With PBEsol, we obtain for CsCl-type NiMn a density of 7.942 g/cm³, a mean distance to the nearest neighbour of 2.490 Å, a lattice constant a of 2.875 Å and a mean distance from the Mn site to its 12 nearest neighbours of 2.618 Å. In experiments on NiMn (Pm-3m), a = 2.97 Å (β, cubic, powder, precipitate isolated from aged Fe-Ni-Mn martensite, X-ray diffraction).